{"compound": "antifluorite potassium oxide", "method": "r²SCAN", "r2SCAN electronic dielectric constant": 2.93}
{"compound": "CaAl2P2", "space_group": "P63/mmc, hexagonal", "method": "r²SCAN", "r2SCAN electronic dielectric constant": 9.13}
{"compound": "Na2PdCl4 (sodium tetrachloropalladate)", "space_group": "C2/m, monoclinic", "method": "r²SCAN", "r2SCAN electronic dielectric constant": 3.05}
{"compound": "BeSb2", "space_group": "C2221", "method": "r²SCAN", "r2SCAN electronic dielectric constant": 11.35}
{"compound": "CaInBr3", "space_group": "Cmcm, orthorhombic", "method": "r²SCAN", "r2SCAN electronic dielectric constant": 4.05}
{"compound": "CsLuZnSe3", "space_group": "Cmcm, orthorhombic", "method": "r²SCAN", "r2SCAN electronic dielectric constant": 4.93}
{"compound": "ZnZr(BO3)2", "space_group": "R-3", "method": "r²SCAN", "r2SCAN electronic dielectric constant": 3.72}
{"compound": "AgTaO3 (silver tantalate)", "space_group": "R-3c, rhombohedral", "method": "r²SCAN", "r2SCAN electronic dielectric constant": 5.92}
{"compound": "AlTh2SiN5", "space_group": "Ima2, orthorhombic", "method": "r²SCAN", "r2SCAN electronic dielectric constant": 7.23}
{"compound": "Ba2PbO3", "space_group": "Cm, monoclinic", "method": "r²SCAN", "r2SCAN electronic dielectric constant": 4.80}
{"compound": "SrCdSn2O6", "space_group": "R3, rhombohedral", "method": "r²SCAN", "r2SCAN electronic dielectric constant": 4.28}
{"compound": "K2NaGaP2", "space_group": "Ibam, orthorhombic", "method": "r²SCAN", "r2SCAN electronic dielectric constant": 5.75}
{"compound": "LiWN2H3", "space_group": "P-6m2", "method": "r²SCAN", "r2SCAN electronic dielectric constant": 6.39}
{"compound": "Zn2(NH2)F3", "space_group": "Pc, monoclinic", "method": "r²SCAN", "r2SCAN electronic dielectric constant": 2.56}
{"compound": "Sr3Ca3P2Cl6", "space_group": "I213, cubic", "method": "r²SCAN", "r2SCAN electronic dielectric constant": 3.91}
{"compound": "CaMg2N2 (calcium magnesium nitride)", "space_group": "P-3m1, trigonal", "method": "r²SCAN", "r2SCAN electronic dielectric constant": 5.16}
{"compound": "scheelite-type thorium germanate", "method": "r²SCAN", "r2SCAN electronic dielectric constant": 4.11}
{"compound": "baddeleyite-type niobium oxynitride", "method": "r²SCAN", "r2SCAN electronic dielectric constant": 9.51}
{"compound": "Ba3Pb5S8", "space_group": "P1, triclinic", "method": "r²SCAN", "r2SCAN electronic dielectric constant": 7.75}
{"compound": "MgMoTeO6 (magnesium telluromolybdate)", "space_group": "P21212, orthorhombic", "method": "r²SCAN", "r2SCAN electronic dielectric constant": 4.23}
{"compound": "Tl2SeO3 (thallium selenite)", "space_group": "P-3, trigonal", "method": "r²SCAN", "r2SCAN electronic dielectric constant": 4.59}
{"compound": "GeSeS", "space_group": "Cc", "method": "r²SCAN", "r2SCAN electronic dielectric constant": 5.78}
{"compound": "Na2PdC2", "space_group": "P-3m1, trigonal", "method": "r²SCAN", "r2SCAN electronic dielectric constant": 6.54}
{"compound": "NaHTe", "space_group": "R3m, rhombohedral", "method": "r²SCAN", "r2SCAN electronic dielectric constant": 4.20}
{"compound": "CaI2 (calcium iodide)", "space_group": "P-3m1, trigonal", "method": "r²SCAN", "r2SCAN electronic dielectric constant": 3.57}
{"compound": "Tl3(BH4)Cl2", "space_group": "P3m1, trigonal", "method": "r²SCAN", "r2SCAN electronic dielectric constant": 3.98}
{"compound": "BaNbO3F", "space_group": "Cmc21", "method": "r²SCAN", "r2SCAN electronic dielectric constant": 3.80}
{"compound": "BaYIO6", "space_group": "P312, trigonal", "method": "r²SCAN", "r2SCAN electronic dielectric constant": 3.14}
{"compound": "KBeBO3", "space_group": "C2/m, monoclinic", "method": "r²SCAN", "r2SCAN electronic dielectric constant": 2.44}
{"compound": "Fr2SnBi2", "space_group": "Ibam, orthorhombic", "method": "r²SCAN", "r2SCAN electronic dielectric constant": 8.35}
{"compound": "NaAgI2", "space_group": "Pmn21, orthorhombic", "method": "r²SCAN", "r2SCAN electronic dielectric constant": 3.39}
{"compound": "Ca6N3H2I", "space_group": "P-3m1, trigonal", "method": "r²SCAN", "r2SCAN electronic dielectric constant": 5.04}